First-principles data

Task: estimate the DFT (LDA) result for the neutral hydrogen interstitial in Si3Ge2Sn (P3m1, No. 156) (+1% biaxial strain in the (0001) plane of the ordered structure, 24-atom supercell, referenced to the pure elements) (remark: doubtful: it includes the strain energy of another functional's geometry).
Answer: formation energy 0.88 eV

Q: What does DFT-PBE give for the Hf4CN3(010) surface (C2/m, No. 12) (4.8 Å thick film)?
A: The density of states within about 0.2 eV of the Fermi level is 0.540 states/eV per atom.

Q: What does HSE06@PBE give for the (100) surface of YAl3N4 (C2/m) (19.8 Å film)?
A: The calculated band gap is 2.21 eV.

Experimentally, MoC (phase not stated) has a work function of 3.8 eV.
Q: What does DFT-PBEsol give for the (11-20) surface of gamma-MoC (P-6m2) (5.8 Å film)?
A: The work function is 4.31 eV.